First-principles data

Formula & Symmetry & Case & Functional & Remark & Result \\
\hline
amorphous Ga-Zn mixed oxide with a molar Ga-to-Zn ratio of 5:1 & - & Ga atom (bonded to 4 O at 1.81 to 1.93 Å), quenched, defect-free, sample ID 3 & LAK on r²SCAN geometries & such values missed their lab check; a learned potential made the glass; the sign means little, as η is near 1 & quadrupole coupling C_Q of ⁷¹Ga 20.4 MHz \\
(111) face of bare platinum & - & ordered monolayer of the carboxylic acid C9H18O2 (R-COOH → RCOO* + ½ H2, R = octyl) & optB88-vdW on rev-vdW-DF2 geometries & not checked against measurements; a small difference, which magnifies errors & reaction energy per added molecule (on going from 3.75 to 4.28 per nm², negative if favourable) -1.3 eV; reaction energy per added molecule (on going from 4.28 to 5.00 per nm², negative if favourable) -1.3 eV \\
Si–Ge oxidation by H$_{2}$O$_{2}$(aq) in SiGe modeled as the Si(GeH$_{3}$)(OH)$_{2}$-GeH$_{3}$ cluster & - & reactants plus 4 explicit H2O, etchant conc. 1 M, multistep oxidative route & LC-ωPBE-D3(BJ)/SMD//B3LYP-D4 & this method missed its lab check; the change with temperature is unreliable; ωB97M-V's barriers for Ge and SiGe are far above those from measured etch rates & log10 of the Eyring rate per bond in s⁻¹ (80 °C, 1 mol/L of etchant) -3.7 \\
clean (110) surface of tungsten & - & C atom (in C5H7CuO2; bonded to H and 2 C, and to 2 W of the surface) of the adsorbed product of the step Cu(acac)2 → Cu(acac)* + acac*, adsorbed at an areal density of 0.88/nm² & RPBE ΔSCF on r²SCAN+rVV10 geometries & not checked against measurements; the product may have lower forms & core-level C 1s binding-energy shift (relative to C bonded to 4 H in gaseous CH4, after adding the adsorbate-free surface's work function) -1.69 eV \\
Ge(110) surface with each topmost Ge atom bonded to one H atom & - & etch step (*Ge)(*GeH)2GeCl + H2O(g) → (*Ge)(*GeH)GeCl(OH) + *GeH2 (H2O breaking the Ge-Ge chain bond), 1.36 nm² supercell & RPBE//r²SCAN+rVV10 & r2SCAN+rVV10 missed its lab check on barriers & activation barrier (from the adsorbed state) 2.80 eV; transition-state energy (relative to the separated reactants) 2.76 eV; reverse barrier 0.91 eV \\
Al(C$_{2}$H$_{5}$)Cl$_{2}$(ads) on Ni$_{2}$Al$_{3}$(10$\bar{1}$1) with Al termination & - & - & RPBE//rev-vdW-DF2 & the same calculation in rev-vdW-DF2 missed its lab check on binding energies & harmonic free energy of adsorption at 10 Pa (200 °C) -0.23 eV; harmonic free energy of adsorption at 10 Pa (300 °C) 0.04 eV; harmonic free energy of adsorption at 10 Pa (400 °C) 0.31 eV \\
Al-doped rocksalt ZnO with Al on 8.33% of cation sites and charge-compensating cation vacancies on 4.17% & - & fully relaxed Zn$_{42}$Al$_{4}$O$_{48}$ supercell, one special quasi-random structure & r²SCAN+rVV10 & this method missed its lab check & energy relative to the wurtzite phase 99.8 meV per formula unit \\
solid SnF$_{4}$ & I4/mmm & etch reaction SnF4(s) + 4 CH3SH(g) → Sn(SCH3)4(g) + 4 HF(g) & HSE06-D3(BJ)//r²SCAN+rVV10 & only r2SCAN+rVV10 has a lab check's verdict & overall reaction energy per atom removed 0.65 eV \\
a 5-atom Nb cluster on bare α-Al2O3(0001) & - & lowest form found, unreacted with the surface & rev-vdW-DF2 & the same calculation in r2SCAN+rVV10 missed its lab check; the program warned about an electronic state & binding energy per atom against free atoms (positive if bound) 5.42 eV \\
Cl adatom on the Ru(0001) surface with an initial O areal density of 9.8 nm⁻² & - & 1.02 nm² surface supercell & rev-vdW-DF2 & this method missed its lab check on clean surfaces & adsorption energy (negative if bound) -3.22 eV; change in adsorption energy from the clean surface (positive if weaker) 0.81 eV \\
MnCl2(10-14) & - & reaction Mn* + 2 Cl* + dmpe(g) → Mn vacancy + MnCl2(dmpe)(g) (dmpe = 1,2-bis(dimethylphosphino)ethane) at a top Mn atom (originally bonded to 5 Cl), 1.58 nm² cell & HSE06-D3(BJ)//r²SCAN+rVV10 & not checked against measurements & overall reaction energy per atom removed 1.08 eV \\
Ti & P63/mmc & free-standing 3.01 nm thick (0001) film, 13 atomic layers & DFT (r2SCAN) & this method missed its lab check on elements' work functions; magnetic here, unlike the bulk, perhaps spuriously & work function 4.00 eV \\
monoclinic HfO2 & P21/c & F on O's site next to Sc on Hf's site, in its lowest form at each charge & DFT (r2SCAN) & the supercell may bias an open shell's anisotropy; not checked against measurements & slope of the formation energy with tensile biaxial strain in the (001) plane (charge -1, Fermi level at the valence band top) -37 meV/%; slope of the formation energy with tensile strain under uniaxial stress along [100] (charge -1, Fermi level at the valence band top) -71 meV/% \\
Te-site-doped 2H-MoTe$_{2}$ (P63/mmc) with an atomic ratio Si/(Te + Si) of 2.08% (5.4×10²⁰ cm⁻³) & - & layered bulk, neutral dopants in a periodic supercell, undoped r2SCAN+rVV10 lattice parameters, without SOC & LAK on r²SCAN+rVV10 geometries & not checked against measurements & shift on doping of the lowest level into which the conduction band edge splits -0.006 eV; spectral weight of the lowest level into which the conduction band edge splits 84 %; shift on doping of the second-lowest level into which the conduction band edge splits 0.060 eV; spectral weight of the second-lowest level into which the conduction band edge splits 8 % \\
dissociation of Ru(cyclo[CCHCHCHCHCH])* into Ru* and cyclo[CCHCHCHCHCH]* on the Al/Ru-terminated RuAl(110) surface & - & - & RPBE//rev-vdW-DF2 & this method puts whole depositions too far uphill; an adsorbate's ring lies on the surface, and has nearly left its metal & reaction energy (each species adsorbed separately) 1.12 eV \\
HfN & Fm-3m & Sb on Hf's site & optB86b-vdW on r²SCAN geometries & not checked against measurements & solution energy (against bulk Sb and bulk Hf) 7.19 eV \\
transition state in the aqueous oxidation of the Ge-Ge bond of GeH(GeH3)2-GeH3 (a cluster model of germanium) by H2O2 with NH3 & - & 3 further explicit waters, etchant at 1 mol/L, its parts already together, one-step oxidation; at this point: 2 Ge-O bonds form, Ge-Ge breaks and O-O breaks & B3LYP-D4/C-PCM & - & Ge-Ge distance (bond to the leaving group) 2.574 Å; magnitude of the imaginary frequency 497 cm-1; Ge-O distance (forming bond) 2.332 Å; angle between the forming bond and the bond to the leaving group 53 degrees \\
α-AlF$_{3}$(01$\bar{1}$2), five-coordinated site & - & ligand transfer F* + SiCl4 → Cl* + SiFCl3, which hands Cl to a top Al atom (originally bonded to 5 F; already with 1 Cl in place of as many F), surface unit cell of 1.92 nm² & RPBE//r²SCAN+rVV10 & not checked against measurements; other bonds change too; the ligand ends on another atom & reaction energy (from the separated reactants to the separated products) -0.04 eV; desorption energy of the gaseous product -1.43 eV \\
Al3Sc & Pm-3m & free-standing 2.53 nm diameter [100] nanowire, 120 atoms per repeat, as Al90Sc30, 300 K, current along the wire & RPBE on rescaled r²SCAN geometries & not checked against measurements & ballistic conductance (Fermi level shifted by -0.2 eV) 25.2 G₀; ballistic conductance (Fermi level shifted by -0.1 eV) 23.6 G₀; ballistic conductance (Fermi level shifted by +0.1 eV) 24.3 G₀; ballistic conductance (Fermi level shifted by +0.2 eV) 25.1 G₀ \\
ZrHfO$_{4}$ & Pc & fluorine-magnesium pair (FO–MgHf), polar orthorhombic phase, Hf and Zr in alternate (001) planes, charge 0, spin 1/2, on the O site with 1 Hf and 2 Zr at a mean 2.11 Å, about C1 symmetry, nucleus: Mg with 6 O at 2.09 to 2.34 Å and 1 F at 2.28 Å, part of the defect, 2.1 Å from the atom with the most spin & hybrid DFT (HSE06) & this charge is never the stable one; the isotropic part lacks core polarization & isotropic ²⁵Mg hyperfine coupling a 2.90 MHz; axial ²⁵Mg hyperfine coupling b (A∥ = a + 2b) -0.24 MHz \\
C & Fd-3m & Mo on C's site, in its lowest form at each charge & DD-r²SCAN & - & isotropic principal value of the elastic dipole (positive if it expands the crystal) (charge 0) 41.9 eV \\
clean AlN(10$\bar{1}$0) & - & ordered monolayer of the thiol C6H5F9S (R-SH → RS* + H*, R = 1H,1H,2H,2H-perfluorohexyl, H* on a surface anion), areal density 2.16 nm⁻², 1-molecule supercell & optB88-vdW on rev-vdW-DF2 geometries & this kind of calculation missed its lab check; such changes were mostly too negative & change in work function on coating (the step in the vacuum level, with no band bending) -0.20 eV \\
Si(110), with one H on each top Si atom, after adsorbing 3.2 HCl per nm² & - & removal of one surface atom as SiCl4(g), 1.25 nm² cell & RPBE//r²SCAN+rVV10 & not checked against measurements; a rebuilt layer, which a real surface needn't reach; an upper bound & removal energy (at the easiest site found, with any ligands taken from the surface) -0.11 eV \\
surface reaction BH$_{2}$I_ads → BH$_{2}$_ads + I_ads on single-crystal Mo(111) & - & - & RPBE//rev-vdW-DF2 & not checked against measurements & reaction energy (each species adsorbed separately) -3.48 eV \\